First-principles data

SiH3F* → SiH3* + F* on Mo(321) | rev-vdW-DF2 (remark: not checked against measurements) | ΔE_rxn (species adsorbed separately) -0.95 eV